Simulation summary

GGA-PBE predicts that AlScO3 (P3m1) (remark: doubtful) has a directionally averaged hole effective mass (harmonic mean) of 1.460 m0.
GGA-PBE gives LaSc3N4 (Cmmm) (ordering with Imma symmetry, 42% of pairs unlike) a volume of 13.3 Å3/atom.
GGA-PBEsol predicts that Tl2MnGeTe4 (I-42m) (-2.4% biaxial strain in the (001) plane) has a lattice strain Δd/d_0 of the (001) planes of 1.743 %.
optB88-vdW gives ordered MoS1.5Se0.5 (P3m1) an E_f of -0.99 eV per atom.
In experiments on unstrained YCrO3 (orthorhombic perovskite, Pnma), the ordered moment is 3 μB (for Cr, neutron diffraction). GGA-PBE predicts that YCrO3 (R-3c) ((0001) biaxial strain, ε = -1.5%) has a highest spin moment of any atom of 2.612 Bohr magnetons, a strain energy E_s of 6.405 meV atom⁻¹ and an average in-plane stress (σ_xx + σ_yy)/2 (tensile > 0) of -5.976 GPa.
LAK predicts that Sb4O4SeTe (C2/m) has a calculated smallest direct gap of 0.281 eV.
GFN1-xTB (tight binding) predicts that ordered Sn0.25Si0.75 (R3m) (+0.5% axial strain in the [11-20] direction) has a strain energy E_s of 0.164 meV atom⁻¹ and a longitudinal stress in uniaxial tension (+) or compression (−) of 0.434 GPa.
Measurements on HgS (α (trigonal)) find a band gap of 2.0 eV. HSE predicts that HgS (P63mc) has a calculated E_gap of 0.48 eV.
r²SCAN predicts that zincblende GaAs ((001) biaxial strain, ε = -1%) has a strain energy E_s of 1.870 meV atom⁻¹ and an average in-plane stress (σ_xx + σ_yy)/2 (tensile > 0) of -1.267 GPa.
GGA-PBEsol predicts that BAlN2 (P4/mmm) (remark: doubtful) has an average DOS within approximately ±0.2 eV of the Fermi level of 0.059 states/eV per atom.
MACE-MPA-0 (machine-learned potential) gives FeCr2CSn (P4/mmm) an E_f of 0.04 eV per atom.
r²SCAN predicts that TaVW2 (Pmmm) (same cell size and shape as TaTiW2) has an average DOS within approximately ±0.2 eV of the Fermi level of 0.943 states/eV per atom and a Fermi velocity averaged over the Fermi surface of 4.816 10⁵ m/s.